{"compound": "dolomite-type SrSnB2O6", "system": "(10-14) face", "method": "r2SCAN", "ionization energy [eV]": 6.36}
{"compound": "nitrosyl fluoride (NOF)", "space_group": "P2_12_12_1, orthorhombic", "method": "the Bethe-Salpeter equation for an X-ray absorption spectrum (on r²SCAN's bands)", "X-ray absorption cross section at the first maximum of the nitrogen K edge from the Bethe–Salpeter equation [Mb]": 8.38}
{"compound": "Ni2CuO4", "space_group": "Fd-3m, cubic", "system": "double counting: fixed, bands: r2scan, kelvin: 600", "method": "r²SCAN+DMFT at 600 K with a fixed double counting, paramagnetic, with an assumed rate for phonons", "DMFT-calculated dc resistivity in the PM phase at 600 K [μΩ·cm]": 169}
{"compound": "Fe3ZrGe2", "space_group": "P6_3/mmc, hexagonal", "method": "r²SCAN, for the best-conducting or the mean polarisation", "remark": "above a zero of ε1 at 1.08 eV that is too damped to count", "lowest plasmon resonance energy (max-conductivity or avg. polarization) [eV]": 17.97}